Simulation summary

M05-2X gives orthorhombic molybdenum(VI) fluoride (-0.75% uniaxial strain along [001]) a calculated smallest direct gap of 9.647 eV. CAM-B3LYP gives Zn3SiSe2F6 [P-3m1] a calculated smallest direct gap of 7.011 eV.